We ran r²SCAN on the (001) surface plane of Lu20Pa3HfZrAl15C32 (P1) and found that its adsorption energy of whole CH4 in r2SCAN is -0.29 eV.
When the (210) surface plane of Pt2Be2Zn (P4/mbm) is calculated with r²SCAN, the adsorption energy of whole CH4 in r2SCAN is -0.09 eV.
We ran r²SCAN on the (11-22) surface of Sr6RhCu5As6 (P-62m) and found that its adsorption energy of whole CH4 in r2SCAN is -0.19 eV.
We ran r²SCAN on the (10-11) surface plane of La2Ru3Os (R-3m) and found that its adsorption energy of whole CH4 in r2SCAN is -0.13 eV.
We ran r²SCAN on the (10-10) surface plane of wurtzite indium phosphide and found that its adsorption energy of whole CH4 in r2SCAN is -0.10 eV.
We ran r²SCAN on the (0001) surface of Th5Bi3 (P63/mcm) and found that its adsorption energy of whole CH4 in r2SCAN is -0.14 eV.
When the (11-1) surface plane of monoclinic Ni4B3 is calculated with r²SCAN, the adsorption energy of whole CH4 in r2SCAN is -0.19 eV.
When the (231) surface of Ca6NiCu5As6 (Amm2) is calculated with r²SCAN, the adsorption energy of whole CH4 in r2SCAN is -0.18 eV.
When the (101) surface plane of HoCoSi (Pnma) is calculated with r²SCAN, the adsorption energy of whole CH4 in r2SCAN is -0.29 eV.
We ran r²SCAN on the (01-12) surface plane of strontium oxide (SrO) (R-3m) and found that its adsorption energy of whole CH4 in r2SCAN is -0.22 eV.
When the (001) surface plane of TaNbIr (Cmmm) is calculated with r²SCAN, the adsorption energy of whole CH4 in r2SCAN is -0.26 eV.
When the (0001) surface of Cr3TiS6 (P-31c) is calculated with r²SCAN, the adsorption energy of whole CH4 in r2SCAN is -0.28 eV.
When the (011) surface plane of TiTa6V12WS38 (P1) is calculated with r²SCAN, the adsorption energy of whole CH4 in r2SCAN is -0.21 eV.
When the (102) surface of HfTi3O8 (P21) is calculated with r²SCAN, the adsorption energy of whole CH4 in r2SCAN is -0.29 eV.
We ran r²SCAN on the (100) surface plane of BiIn2Te4 (I4/m) and found that its adsorption energy of whole CH4 in r2SCAN is -0.10 eV.
When the (2-1-14) surface plane of Y8(CN2)3N6 (P-31m) is calculated with r²SCAN, the adsorption energy of whole CH4 in r2SCAN is -0.25 eV.
We ran r²SCAN on the (0001) surface of Co12Ni12IrAu8 (P-3) and found that its adsorption energy of whole CH4 in r2SCAN is -0.16 eV.
We ran r²SCAN on the (311) surface plane of Mg6TiO8 (Fm-3m) and found that its adsorption energy of whole CH4 in r2SCAN is -0.36 eV.
When the (100) surface plane of Y2Ir2Zn (Immm) is calculated with r²SCAN, the adsorption energy of whole CH4 in r2SCAN is -0.14 eV.
We ran r²SCAN on the (100) surface plane of rock-salt hafnium carbide (Fm-3m) and found that its adsorption energy of whole CH4 in r2SCAN is -0.11 eV.
We ran r²SCAN on the (113) surface plane of Ir3Pt19Cu2Si12 (P-42m) and found that its adsorption energy of whole CH4 in r2SCAN is -0.14 eV.
We ran r²SCAN on the (111) surface plane of Mg4Ir7As6 (Im-3m) and found that its adsorption energy of whole CH4 in r2SCAN is -0.10 eV.
We ran r²SCAN on the (11-20) surface plane of InTa4S8 (R3m) and found that its adsorption energy of whole CH4 in r2SCAN is -0.42 eV.
We ran r²SCAN on the (11-20) surface plane of Chevrel-phase PrMo6Se8 and found that its adsorption energy of whole CH4 in r2SCAN is -0.21 eV.